Computed values

cubic gallium(III) phosphide (GaP) (F$\bar{4}$3m, No. 216), knocked-on phosphorus atom, struck atom bonded to 4 Ga, 39.1 eV transferred, single event, 144 atoms per cell, 0 K, initial momentum along [0.32 -0.48 1], 26° off the direction to a bonded atom, Ga lying 2.1 Å downrange at a lateral offset of 1.0 Å by r2SCAN molecular dynamics (remark: may be off, as a trajectory didn't conserve energy well) -> time of maximum E$_{pot}$ 189.1 fs, PKA displacement at the potential energy maximum 6.20 Å, d$_{min}$(Ga–Ga) reached in the cell 2.09 Å, d$_{min}$(Ga–P) reached in the cell 1.48 Å, d$_{min}$(P–P) reached in the cell 1.66 Å
cubic aluminum arsenide (AlAs) (F$\bar{4}$3m, No. 216), knocked-on arsenic atom, one simulation of a primary knock-on atom with 4 bonds to aluminum, 0 K cell of 144 atoms, launched with 13.1 eV roughly 3° off [100] and 52° from head-on toward a bonded neighbor, launch line passing 1.9 Å from the aluminum atom 4.3 Å ahead by r2SCAN molecular dynamics -> time of maximum E$_{pot}$ 240.6 fs, PKA displacement at the potential energy maximum 3.61 Å, d$_{min}$(Al–Al) reached in the cell 2.57 Å, d$_{min}$(Al–As) reached in the cell 2.11 Å, d$_{min}$(As–As) reached in the cell 2.24 Å